amorphous InGaZnO4, Zn atom (neighbours O at 1.95, 1.97, 2.11 and 2.14 Å; nearest metal Zn at 2.74 Å; 2.6 Å from the defect) at an O vacancy (charge +1; the missing O was bonded to 1 Ga and 2 Zn; nearest metals Zn at 1.8 Å, Zn at 2.6 Å, Ga at 3.5 Å, Zn at 3.6 Å and Zn at 3.6 Å) by DFT-r2SCAN (remark: a learned potential made the glass; it may ionize in a larger cell; this form is never the stable one in HSE06) => s-orbital spin population in the atom's PAW sphere 0.018 electrons, p component of the local spin magnetization in the PAW sphere 0.023 electrons, d spin density integrated over the atom's PAW sphere 0.022 electrons